Calculated properties

Compound & Space group & Theory & Result \\
\hline
CrNi15Cu4 & P4/mmm & r²SCAN & density of states at the Fermi level 0.89 per eV per atom \\
thallium palladium selenide (TlPdSe) & C2/m & r2SCAN+rVV10 & interband ε$_2$ at 0.5 eV 0.25; interband ε$_2$ at 0.75 eV 8.0; interband ε$_2$ at 1 eV 20; interband ε$_2$ at 1.25 eV 23; interband ε$_2$ at 1.5 eV 19; interband ε$_2$ at 2 eV 20 \\